Calculations on C12H17Cl3N2Pd in P-1 with r2SCAN+rVV10 yield an electron effective mass m* of 12.00 m_e.